Simulation summary

- Zr3CN2 (space group P-3m1): r²SCAN ΔE_f -1.7 eV/atom
- Ag8In8Te15Se (space group C2): HSEsol ΔE_f -0.4 eV/atom
- hexagonal ZIS (space group P-3m1): r2SCAN+rVV10 ΔE_f -0.8 eV/atom
- LiSr2Ge3 (space group Pnnm): r²SCAN ΔE_f -0.6 eV/atom
- YSI (space group Pmmn): optB86b-vdW ΔE_f -1.9 eV/atom
- GeSiSe3 (space group C2/m): vdW-DF3-opt2 ΔE_f -0.3 eV/atom
- Sc3TeS (space group Pnma): r²SCAN ΔE_f -1.4 eV/atom
- GeSi53 (space group F-43m): HSE ΔE_f 0.0 eV/atom
- D022 titanium trialuminide: r²SCAN ΔE_f -0.4 eV/atom; vs observed: formation enthalpy = -34 kcal/mol
- ordered Nb3In0.5Al0.5 (space group Pm-3): r²SCAN ΔE_f -0.1 eV/atom
- CuAuSn (space group P6_3/mmc): r²SCAN ΔE_f 0.2 eV/atom
- Hg7In32MoSe24 (space group P1): r2SCAN+rVV10 ΔE_f -0.4 eV/atom
- Mg2Co5B4 (space group Fmmm): r²SCAN ΔE_f -0.2 eV/atom
- AuHf8Zr7O32 (space group P1): r²SCAN ΔE_f -3.5 eV/atom
- BiSb2Te3 (space group P-3m1): r2SCAN+rVV10 ΔE_f -0.2 eV/atom
- Ba3La8AuF32 (space group Cm): GGA-PBEsol ΔE_f -3.8 eV/atom
- Sc5Cd4 (space group P6_3/mcm): r²SCAN ΔE_f -0.2 eV/atom
- Ca3Ag2Zn2P4 (space group P-3m1): r²SCAN ΔE_f -0.8 eV/atom
- BaMg6Zn2 (space group P4/mmm): r²SCAN ΔE_f -0.1 eV/atom
- Pd2Cu5 (space group Cmmm): r2SCAN+rVV10 ΔE_f -0.1 eV/atom
- ZnAl2Se2S2 (space group C2): r²SCAN ΔE_f -1.1 eV/atom
- CdSbBr (space group P21/m): rev-vdW-DF2 ΔE_f -0.4 eV/atom
- CaCrO4·H2O (space group Pbca): r²SCAN ΔE_f -2.0 eV/atom
- BiSb2Se4 (space group Cmcm): r2SCAN+rVV10 ΔE_f -0.2 eV/atom